Computed values

Crystal, Space group, Case, Functional, Result
Ba₂CuCd₄Al₃, P4̄m2, -, HSE06, density of states within about 0.2 eV of the Fermi energy 0.379 states/eV per atom
PdNi3, C2/m, spins ferromagnetic, HSE06, density of states within about 0.2 eV of the Fermi energy 0.263 states/eV per atom; spin polarization near the Fermi level -11.67 %; largest single-site spin moment (m_max) 1.099 μ_B